First-principles data

HISS run on NiCu2Al2 intermetallic (space group Cm) finished: calculated VBM–CBM gap = 0.00 eV
DFT-HSE06 run on NbV5W4 intermetallic (space group P4/mmm), (110)-oriented surface, 8.6 Å slab finished: calculated VBM–CBM gap = 0.00 eV